Simulation summary

Hf3BaN4 (P63/mmc, no. 194), Bi_Hf (site 2 of 2), on 1 of 18 sublattice sites by optPBE-vdW (remark: doubtful: it includes the strain energy of another functional's geometry) → substitution energy E_sub 6.18 eV